First-principles data

| compound | symmetry | theory | result |
|---|---|---|---|
| baddeleyite-type TaON | - | DFT (r2SCAN) | 5d-projected electron count per Ta site in the occupied bands 2.4; centroid of the occupied Ta 5d PDOS (E_VBM = 0) -4.06 eV; 2p-projected electron count per O site in the occupied bands 4.9; centroid of the occupied O 2p PDOS (E_VBM = 0) -3.49 eV; 2p-projected electron count per N site in the occupied bands 4.1; centroid of the occupied N 2p PDOS (E_VBM = 0) -2.69 eV |
| Ca2Pd2P | C2/c | DFT (r2SCAN) | 4d-projected electron count per Pd site in the occupied bands 9.5; barycentre of the filled part of the Pd 4d band referenced to the Fermi energy -3.10 eV; 3p-projected electron count per P site in the occupied bands 4.3; barycentre of the filled part of the P 3p band referenced to the Fermi energy -3.35 eV |
| Ac2Fe2Ge2N | C2/m | DFT (r2SCAN) | 4s-projected electron count per Ge site in the occupied bands 1.4; barycentre of the filled part of the Ge 4s band referenced to the Fermi energy -8.70 eV; 4p-projected electron count per Ge site in the occupied bands 3.0; barycentre of the filled part of the Ge 4p band referenced to the Fermi energy -2.44 eV; 2p-projected electron count per N site in the occupied bands 4.0; barycentre of the filled part of the N 2p band referenced to the Fermi energy -4.38 eV |
| LaY6Sc2 | P-62m | DFT (r2SCAN) | 3d-projected electron count per Sc site in the occupied bands 1.7; barycentre of the filled part of the Sc 3d band referenced to the Fermi energy -0.72 eV |
| FrHgF3 | Pm-3m | DFT (r2SCAN) | 5d-projected electron count per Hg site in the occupied bands 9.9; centroid of the occupied Hg 5d PDOS (E_VBM = 0) -4.42 eV; 2p-projected electron count per F site in the occupied bands 5.7; centroid of the occupied F 2p PDOS (E_VBM = 0) -2.58 eV |
| Zr5Al2Te2 | Cmce | DFT (r2SCAN) | 5p-projected electron count per Te site in the occupied bands 4.3; barycentre of the filled part of the Te 5p band referenced to the Fermi energy -4.62 eV |
| Na2TiO2S | C2/c | DFT (r2SCAN) | 3d-projected electron count per Ti site in the occupied bands 2.1; centroid of the occupied Ti 3d PDOS (E_VBM = 0) -3.03 eV; 2p-projected electron count per O site in the occupied bands 5.0; centroid of the occupied O 2p PDOS (E_VBM = 0) -2.64 eV; 3p-projected electron count per S site in the occupied bands 5.1; centroid of the occupied S 3p PDOS (E_VBM = 0) -1.15 eV |
| LaCu9Zn3 | C2/m | DFT (r2SCAN) | 5d-projected electron count per La site in the occupied bands 2.7; barycentre of the filled part of the La 5d band referenced to the Fermi energy -2.69 eV; 4f-projected electron count per La site in the occupied bands 0.2; barycentre of the filled part of the La 4f band referenced to the Fermi energy -2.25 eV; 3d-projected electron count per Cu site in the occupied bands 9.8; barycentre of the filled part of the Cu 3d band referenced to the Fermi energy -3.14 eV |
| La2Rh3ZnP4 | P-4m2 | DFT (r2SCAN) | 5d-projected electron count per La site in the occupied bands 2.3; barycentre of the filled part of the La 5d band referenced to the Fermi energy -3.19 eV; 4f-projected electron count per La site in the occupied bands 0.2; barycentre of the filled part of the La 4f band referenced to the Fermi energy -2.04 eV; 4d-projected electron count per Rh site in the occupied bands 8.3; barycentre of the filled part of the Rh 4d band referenced to the Fermi energy -3.13 eV |
| RhSbS | Pca2_1 | DFT (r2SCAN) | 4d-projected electron count per Rh site in the occupied bands 8.2; centroid of the occupied Rh 4d PDOS (E_VBM = 0) -2.33 eV; 5s-projected electron count per Sb site in the occupied bands 1.6; centroid of the occupied Sb 5s PDOS (E_VBM = 0) -9.09 eV; 5p-projected electron count per Sb site in the occupied bands 3.0; centroid of the occupied Sb 5p PDOS (E_VBM = 0) -3.32 eV |
| Au2RhIn | P4/mmm | DFT (r2SCAN) | 5d-projected electron count per Au site in the occupied bands 9.7; barycentre of the filled part of the Au 5d band referenced to the Fermi energy -4.70 eV; 4d-projected electron count per Rh site in the occupied bands 8.6; barycentre of the filled part of the Rh 4d band referenced to the Fermi energy -1.79 eV; 5s-projected electron count per In site in the occupied bands 1.2; barycentre of the filled part of the In 5s band referenced to the Fermi energy -6.23 eV |
| ZrAl7 | Fm-3m | DFT (r2SCAN) | 4d-projected electron count per Zr site in the occupied bands 3.5; barycentre of the filled part of the Zr 4d band referenced to the Fermi energy -2.53 eV; 3p-projected electron count per Al site in the occupied bands 2.0; barycentre of the filled part of the Al 3p band referenced to the Fermi energy -4.15 eV |
| Hf3MnNi12 | P4/mmm | DFT (r2SCAN) | 5d-projected electron count per Hf site in the occupied bands 3.3; barycentre of the filled part of the Hf 5d band referenced to the Fermi energy -3.34 eV; 3d-projected electron count per Mn site in the occupied bands 5.6; barycentre of the filled part of the Mn 3d band referenced to the Fermi energy -2.68 eV; 3d-projected electron count per Ni site in the occupied bands 8.9; barycentre of the filled part of the Ni 3d band referenced to the Fermi energy -2.12 eV |
| LaMgPdGe2 | I-4m2 | DFT (r2SCAN) | 5d-projected electron count per La site in the occupied bands 2.2; barycentre of the filled part of the La 5d band referenced to the Fermi energy -2.43 eV; 4f-projected electron count per La site in the occupied bands 0.2; barycentre of the filled part of the La 4f band referenced to the Fermi energy -1.80 eV; 4d-projected electron count per Pd site in the occupied bands 9.3; barycentre of the filled part of the Pd 4d band referenced to the Fermi energy -3.27 eV |
| La3Ag2Zn2 | Immm | DFT (r2SCAN) | 5d-projected electron count per La site in the occupied bands 2.5; barycentre of the filled part of the La 5d band referenced to the Fermi energy -1.58 eV; 4f-projected electron count per La site in the occupied bands 0.1; barycentre of the filled part of the La 4f band referenced to the Fermi energy -1.37 eV; 4d-projected electron count per Ag site in the occupied bands 9.7; barycentre of the filled part of the Ag 4d band referenced to the Fermi energy -5.15 eV |
| La2Ir5Ge3 | Ibam | DFT (r2SCAN) | 4s-projected electron count per Ge site in the occupied bands 1.4; barycentre of the filled part of the Ge 4s band referenced to the Fermi energy -9.58 eV; 4p-projected electron count per Ge site in the occupied bands 2.7; barycentre of the filled part of the Ge 4p band referenced to the Fermi energy -4.13 eV |
| Pr2Bi | I4/mmm | r2SCAN+rVV10 | 5d-projected electron count per Pr site in the occupied bands 2.3; barycentre of the filled part of the Pr 5d band referenced to the Fermi energy -1.50 eV; 6s-projected electron count per Bi site in the occupied bands 1.6; barycentre of the filled part of the Bi 6s band referenced to the Fermi energy -11.04 eV; 6p-projected electron count per Bi site in the occupied bands 3.7; barycentre of the filled part of the Bi 6p band referenced to the Fermi energy -2.63 eV |
| Ca3SeO6 | R-3 | DFT (r2SCAN) | 4p-projected electron count per Se site in the occupied bands 1.4; centroid of the occupied Se 4p PDOS (E_VBM = 0) -5.75 eV; 2p-projected electron count per O site in the occupied bands 5.1; centroid of the occupied O 2p PDOS (E_VBM = 0) -1.93 eV |
| La4AgC | C2/c | DFT (r2SCAN) | 5d-projected electron count per La site in the occupied bands 2.2; barycentre of the filled part of the La 5d band referenced to the Fermi energy -1.42 eV; 4f-projected electron count per La site in the occupied bands 0.2; barycentre of the filled part of the La 4f band referenced to the Fermi energy -1.27 eV; 4d-projected electron count per Ag site in the occupied bands 9.8; barycentre of the filled part of the Ag 4d band referenced to the Fermi energy -4.80 eV |
| Li2SeO4·H2O | P2_1 | DFT (r2SCAN) | 1s-projected electron count per H site in the occupied bands 0.4; centroid of the occupied H 1s PDOS (E_VBM = 0) -6.07 eV; 4p-projected electron count per Se site in the occupied bands 1.4; centroid of the occupied Se 4p PDOS (E_VBM = 0) -4.92 eV; 2p-projected electron count per O site in the occupied bands 5.0; centroid of the occupied O 2p PDOS (E_VBM = 0) -2.03 eV |
| C13H13AgN2O2S | P-1 | r2SCAN+rVV10 | 2p-projected electron count per N site in the occupied bands 3.7; centroid of the occupied N 2p PDOS (E_VBM = 0) -4.62 eV; 1s-projected electron count per H site in the occupied bands 0.7; centroid of the occupied H 1s PDOS (E_VBM = 0) -5.94 eV; 3p-projected electron count per S site in the occupied bands 1.5; centroid of the occupied S 3p PDOS (E_VBM = 0) -7.62 eV |
| Mg2Ag3Zn | Cmmm | DFT (r2SCAN) | 4d-projected electron count per Ag site in the occupied bands 9.9; barycentre of the filled part of the Ag 4d band referenced to the Fermi energy -5.39 eV; 3d-projected electron count per Zn site in the occupied bands 10; barycentre of the filled part of the Zn 3d band referenced to the Fermi energy -7.71 eV |
| ScGaO3 | C2/c | DFT (r2SCAN) | 2p-projected electron count per O site in the occupied bands 5.0; centroid of the occupied O 2p PDOS (E_VBM = 0) -2.22 eV |
| HgB12H12 | C2/c | DFT (r2SCAN) | 5d-projected electron count per Hg site in the occupied bands 9.9; centroid of the occupied Hg 5d PDOS (E_VBM = 0) -5.95 eV; 2p-projected electron count per B site in the occupied bands 2.4; centroid of the occupied B 2p PDOS (E_VBM = 0) -2.88 eV; 1s-projected electron count per H site in the occupied bands 0.9; centroid of the occupied H 1s PDOS (E_VBM = 0) -2.94 eV |